Computed values

| crystal | space group | system | functional | remark | result |
|---|---|---|---|---|---|
| NiAl | Pm-3m, #221 | La diffusing by the vacancy mechanism, on the Ni sublattice, in a pair with one Ni vacancy | RPBE on r2SCAN geometries | not checked against measurements; may not be converged with the cell's size; the host rearranges differently round the pair and the lone vacancy; in the lowest pair an atom of Al has filled the Ni vacancy and left its own site empty | Eb(solute–vacancy), with Eb > 0 for attraction 1.06 eV |
| Sb_Ni in NiSi(010) (Ni/Si-terminated, site depth 0.1 Å) | - | off-site relaxation of Sb, indices for a cell with b < a < c | rev-vdW-DF2 | - | perpendicular height of antimony measured from the outermost atoms of the clean surface 1.06 angstrom; off-centre displacement of the antimony atom 1.41 angstrom; nearest-neighbor Sb–Ni distance 2.60 angstrom; nearest-neighbor Sb–Si distance 2.67 angstrom; AIM atomic charge q_Sb 0.11 e; largest atomic displacement in the host lattice 1.05 angstrom |
| fluorinated monoclinic ZrO2(-111) surface at a F coverage of 18.0 nm⁻² | - | reaction Zr* + 4 F* + TMEDA(g) → Zr vacancy + ZrF4(TMEDA)(g) (TMEDA = tetramethylethylenediamine) at a top Zr atom (originally bonded to 6 F; already out on the surface, 6.4 Å from its lattice site), 1.33 nm² cell of a rebuilt version of the surface | rev-vdW-DF2//r2SCAN+rVV10 | not checked against measurements; the surface has many rebuilt forms, and lower ones may exist; the surface is metastable, as it has a lower form | ΔE_overall per atom removed 0.25 eV |
| Ga-Zn-O in the amorphous phase (Ga:Zn at. ratio 5:1) | - | O atom (bonded to 3 Ga at 1.83 to 1.91 Å), quenched structure 8, no defects | r2SCAN meta-GGA | such values missed their lab check; a learned potential made the glass | C_Q(¹⁷O) 5.45 MHz; asymmetry parameter η of the electric field gradient tensor 0.30 |
| GaN | - | Si replacing Ga adjacent to Zn replacing Ga, charge 0, C1 symmetry, local vibrational mode: the 4th highest of 8, mainly a stretch of N-Si | r2SCAN meta-GGA | may lie within the host's longitudinal optical band | vibrational frequency in the harmonic approximation 758 cm⁻¹; harmonic wavenumber for ²⁸Si → ³⁰Si isotopic substitution at the Si atom of the defect 753 cm⁻¹ |
| TiSi | Pnma, #62 | Au replacing Ti | r2SCAN meta-GGA | not checked against measurements | Au impurity formation energy, referenced to bulk Au and bulk Ti 3.50 eV |
| gas-phase ion-pair formation e⁻ + HfCl(NMe2)2 → HfCl(NMe2)⁻ + NMe2⁺ (rearranged) + e⁻ | - | - | r2SCAN-D4//ωB97X-D3(BJ) | not checked against measurements | Eth (thermochemical, 0 K) 9.35 eV |
| a-In–Ga–Zn–O with cation ratio In:Ga:Zn = 4:1:1 | - | O atom (of those within 4 Å) whose 1s level changes most at an O vacancy (charge 0) | LAK with a full core hole on r2SCAN geometries | such values missed their lab check; a learned potential made the glass; some sites may ionize in a larger cell; some sites aren't minima in HSE06; some sites include a lasting rearrangement of the glass | dispersion (1 s.d.) of oxygen K-edge X-ray absorption centroids across 25 sites 0.27 eV; normalized first moment of the O K-edge XAS (528 to 548 eV, 1 eV broadening, aligned to the measured ZnO peak), averaged across the 4 sites with bonds to 2 In and 1 Ga 538.38 eV; normalized first moment of the O K-edge XAS (528 to 548 eV, 1 eV broadening, aligned to the measured ZnO peak), averaged across the 3 sites with bonds to 2 In and 1 Zn 538.35 eV; spectral center of mass of the oxygen K-edge XAS within 528–548 eV, after 1 eV broadening and alignment to the measured ZnO peak, mean over the 3 oxygen sites 3-fold coordinated by indium 538.27 eV; normalized first moment of the O K-edge XAS (528 to 548 eV, 1 eV broadening, aligned to the measured ZnO peak), averaged across the 3 sites with bonds to 3 In and 1 Zn 538.31 eV; spectral center of mass of the oxygen K-edge XAS within 528–548 eV, after 1 eV broadening and alignment to the measured ZnO peak, mean over the 6 oxygen sites 4-fold coordinated by indium 538.09 eV |
| reaction Pt(MeCp)(CH3)* → Pt(MeCp)* + CH3* on Pt(111) | - | - | harmonic transition-state theory on optB88-vdW//rev-vdW-DF2 | the same calculation in rev-vdW-DF2 missed its lab check on barriers; an adsorbate's ring lies on the surface, and has nearly left its metal | log10 of the forward rate constant in s⁻¹ at 200 °C 6.4; log10 of the forward rate constant in s⁻¹ at 300 °C 7.5; log10 of the forward rate constant in s⁻¹ at 400 °C 8.3 |
| unsaturated bond on a Ge atom bonded to three other Ge atoms, close to the interface of GeO2 on Ge(001) | - | 1.5 Å into the Ge from interface 2, total charge 0, reaction: Ge-H + H′2 → Ge-H′ + HH′ | r2SCAN+rVV10 | one path at one site in one model; not checked against measurements | forward barrier height 1.84 eV; reverse barrier 1.83 eV; energy of reaction (final minus initial state) 0.01 eV |
| Al2O3(0001) (α phase, clean surface) | - | N atom (bonded to 2 H and C, and to Al of the surface) of intact adsorbed MeNH2, surface coverage 0.73 nm⁻² | r2SCAN ΔSCF on r2SCAN+rVV10 geometries | - | binding energy Eb of the nitrogen 1s level with respect to the vacuum level of the surface without adsorbates (calibrated to one measured line) 406.77 eV |
| beta-Ga2O3 | C2/m, #12 | Si replacing Ga adjacent to Zn replacing Ga, charge 0, at a 4-fold site of Ga, C1 symmetry, local vibrational mode: the 3rd highest of 4, mainly a stretch of O-Si | r2SCAN meta-GGA | its lab check passed, but had no case like this; may lie within the host's longitudinal optical band | ²⁸Si→³⁰Si isotope shift of the harmonic frequency for the defect's Si atom -7.8 cm⁻¹; ¹⁶O → ¹⁸O isotope shift of the harmonic frequency for an O atom 1.66 Å from the defect Si atom -20.2 cm⁻¹ |